{"formula": "AgCuIn2Te4", "sg": "I-4", "case": "at 2 GPa", "xc": "HSE06", "change in volume [%]": -4.097}